Calculated properties

the aqueous conversion of [Ta(C2H3O2)2(OH)3] (distorted pentagonal bipyramidal, singlet, ligand bound by 4 carboxyl O) to [Ta(C2H3O2)(C2H4O2)(OH)4] (octahedral, singlet, ligand bound by 2 carboxyl O, protonated at carboxyl O), balanced by liquid water; ligand, in any protonation state: acetate
functional: LC-ωPBE-D3(BJ)/SMD//B3LYP-D4 with no outer waters
remark: not checked against measurements
ΔG° at 25 °C: 16.6 kJ mol⁻¹

aqueous conversion of [Ca(NH3)(H2O)7]²⁺ (square antiprismatic, singlet) to [Ca(NH3)(H2O)5]²⁺ (octahedral, singlet), H₂O(l) used to balance the equation
functional: ωB97M-V/SMD//B3LYP-D4 with no outer waters
remark: not checked against measurements
ΔG° at 25 °C: 8.7 kJ mol⁻¹